Computed values

crystal, symmetry, system, functional, remark, result
hcp iron, P6₃/mmc, "(101̄1) slab, 11.2 Å thick layer", GGA-PBE, doubtful, N(E) within ~0.2 eV of E_F 1.587 states/eV per atom
LuH₂ (lutetium dihydride), -, "(111) film, thickness ≈ 14 Å, Br substituted for the outermost H", GGA-PBEsol, -, N(E) within ~0.2 eV of E_F 0.151 states/eV per atom
YFe2B2, I4/mmm, -, vdW-DF-cx, -, N(E) within ~0.2 eV of E_F 0.774 states/eV per atom; spin polarization P close to the Fermi level -43.08 %; highest spin magnetic moment among all atomic sites 0.601 μ_B
Co (cobalt), -, "(111) film, thickness ≈ 8 Å, Ru substituted for the outermost Co", revPBE, -, N(E) within ~0.2 eV of E_F 1.533 states/eV per atom; spin polarization P close to the Fermi level -10.32 %; highest spin magnetic moment among all atomic sites 1.290 μ_B
TaC (tantalum carbide), -, "(001) film, around 9 Å in thickness", GGA-PBEsol, -, N(E) within ~0.2 eV of E_F 0.317 states/eV per atom
TmZn, Pm3̄m, -, GGA-PBEsol, -, N(E) within ~0.2 eV of E_F 5.516 states/eV per atom; average Fermi velocity 0.640 10⁵ m/s; spin polarization P close to the Fermi level -90.02 %; highest spin magnetic moment among all atomic sites 1.311 μ_B
Cu₃Sb (tricopper antimonide), -, "(100) film, thickness ≈ 9 Å, Ag substituted for the outermost Cu", optB88-vdW, -, N(E) within ~0.2 eV of E_F 0.305 states/eV per atom
Li₃In, Fm3̄m, "(110) slab, 7.0 Å thick layer", GGA-PBE, doubtful, N(E) within ~0.2 eV of E_F 0.434 states/eV per atom
WRh₃, P6₃/mmc, "(0001) slab, 10.8 Å thick layer", r²SCAN, -, N(E) within ~0.2 eV of E_F 0.964 states/eV per atom
Ni₃Cd₂Sn₂, C2/m, "(110) slab, 7.7 Å thick layer", GGA-PBE, -, N(E) within ~0.2 eV of E_F 0.626 states/eV per atom
Ti₂GaAl, Pmmm, "(110) slab, 6.9 Å thick layer", GGA-PBE, -, N(E) within ~0.2 eV of E_F 1.171 states/eV per atom
HfTiN₂, P6̄m2, "(112̄0) slab, 7.6 Å thick layer", GGA-PBE, -, N(E) within ~0.2 eV of E_F 0.603 states/eV per atom